When a Ga atom (bonded to 4 O; 3.52 Å from the defect) at an O vacancy holding one H (charge +1; as H on metal; the missing O was bonded to 3 In; nearest metals In at 2.0 Å, In at 2.5 Å, Zn at 2.8 Å, In at 2.9 Å and In at 3.3 Å) in amorphous mixed oxide of indium, gallium and zinc in the atomic proportions 4:2:3 is calculated with r2SCAN (remark: such values missed their lab check; a learned potential made the glass; the sign means little, as η is near 1), the quadrupole coupling C_Q of ⁷¹Ga is 15.2 MHz and the field-gradient asymmetry η is 0.90. When gaseous GeF2(NH2) (name: amidodifluorogermanium) is calculated with ωB97M-V//ωB97X-D3(BJ) (remark: not checked against measurements), the vertical ionization energy is 9.65 eV, the adiabatic ionization energy is 8.49 eV, the vertical electron affinity is 2.00 eV, the adiabatic electron affinity is 2.85 eV and the anion vertical detachment energy is 3.56 eV.